Computed values

With PBEsol, we obtain for the (100) surface plane of RbNa2SbO4 (I-42m) (t_film = 11.9 Å) an E_vac − E_VBM of 6.36 eV.